crystal	space group	functional	remark	energy of mixing from TiFeP and TiFeAs in the P-62m structure [meV/atom]
Ti$_{3}$Fe$_{3}$As$_{2}$P	P$\bar{6}$, No. 174	optB88-vdW	doubtful: it includes the strain energy of another functional's geometry	5.069